compound  symmetry  method  density [g/cm³]  energy above competing phases [meV/atom]
MnThI6  P-31m  r2SCAN+U+rVV10  5.15  42